DFT results

compound, symmetry, theory, result
TiPd₃, I4/mmm, r²SCAN, resistivity at 300 K of a square wire 8 nm wide in r2SCAN 19.9 μΩ cm
BaMg2Pd, Cmcm, r²SCAN, computed band gap 0.0 eV